1. AcAgTeO6 [P312]: SevenNet-l3i5 (machine-learned potential) (remark: without LO-TO splitting) highest phonon wavenumber at q = 0 (without LO–TO splitting) 616 cm⁻¹
2. Y2CoCu [P4/mmm]: GGA-PBEsol (remark: not the ground state; without LO-TO splitting) highest phonon wavenumber at q = 0 (without LO–TO splitting) 192 cm⁻¹
3. LaHf [Pm-3m]: HSE (remark: without LO-TO splitting) highest phonon wavenumber at q = 0 (without LO–TO splitting) 125 cm⁻¹
4. Mg3Hg5S7Se [P3m1]: PET-OMat-S (machine-learned potential) (remark: without LO-TO splitting) highest phonon wavenumber at q = 0 (without LO–TO splitting) 359 cm⁻¹
5. ordered Ga0.625Al0.375Bi [R3m]: PET-OMAD-S (machine-learned potential) (remark: without LO-TO splitting) highest phonon wavenumber at q = 0 (without LO–TO splitting) 291 cm⁻¹
6. RbScSSe [R3m]: SevenNet-l3i5 (machine-learned potential) (remark: without LO-TO splitting) highest phonon wavenumber at q = 0 (without LO–TO splitting) 291 cm⁻¹
7. Ba2Mg4AlSn3 [P-4m2]: PET-OMat-S (machine-learned potential) (remark: without LO-TO splitting) highest phonon wavenumber at q = 0 (without LO–TO splitting) 258 cm⁻¹
8. Hg2Zn3Se3Te2 [Cm]: Stillinger-Weber (force field) (remark: without LO-TO splitting) highest phonon wavenumber at q = 0 (without LO–TO splitting) 310 cm⁻¹
9. HfZr2S3Se3 [Cm]: PET-OMat-S+D3(BJ) (machine-learned potential) (remark: without LO-TO splitting) highest phonon wavenumber at q = 0 (without LO–TO splitting) 313 cm⁻¹
10. Ni8N [P42/mnm]: PET-OMat-S (machine-learned potential) (remark: without LO-TO splitting) highest phonon wavenumber at q = 0 (without LO–TO splitting) 623 cm⁻¹
11. Zr2CoSi3 [P63/mmc]: HSE (remark: without LO-TO splitting) highest phonon wavenumber at q = 0 (without LO–TO splitting) 444 cm⁻¹
12. Y6WSe12 [R-3]: PET-OMAD-S (machine-learned potential) (remark: without LO-TO splitting) highest phonon wavenumber at q = 0 (without LO–TO splitting) 239 cm⁻¹